Calculated properties

MoSe2 (Pa-3, No. 205) by DFT (r2SCAN) → mass density 6.746 g/cc, ⟨dNN⟩ 2.603 angstrom, lattice parameter a 6.300 angstrom, average distance from Mo to its 6 nearest neighbors 2.603 angstrom; vs measured: MoSe2 (2H, P63/mmc): density 6.9 g/cm³
GaBP2 (P-4m2) by DFT (r2SCAN) → computed widest band gap in the vicinity of the Fermi level 0.688 eV, computed energy gap between occupied and unoccupied states 0.688 eV
TiTa2O6(001) slab (P42/mnm, No. 136), d_slab = 4.4 Å by DFT (PBEsol) → surface energy σ 2.07 J/m2
ZnMg2Te3 (Cc, No. 9), substitutional iodine impurity at the tellurium site (ITe) (site 2 of 3), 4.17% I-doped by DFT (PBEsol) → lattice parameter a 7.733 angstrom, lattice parameter b 13.47 angstrom, lattice parameter c 7.744 angstrom, average distance from the dopant site to its 4 nearest neighbors 2.969 angstrom, relative change in volume per atom 0.857 %